| Formula | Space group | Theory | Result |
|---|---|---|---|
| V3Si2O5(OH)4 | P31m | r2SCAN+U | stabilisation energy of spiral magnetic order with respect to the lowest-energy collinear order 0.0 meV per magnetic atom; spin-spiral rotation angle per unit length 0 ° per nm; angle away from parallel or antiparallel alignment for the spiral's nearest rotating spins 0.00 deg |
| ScTiO3 | R-3 | r2SCAN+U | stabilisation energy of spiral magnetic order with respect to the lowest-energy collinear order 0.0 meV per magnetic atom; relative reduction in the energy cost of a spin twist due to competing magnetic couplings 40 %; angle away from parallel or antiparallel alignment for the spiral's nearest rotating spins 0.00 deg; spin-spiral rotation angle per unit length 0 ° per nm |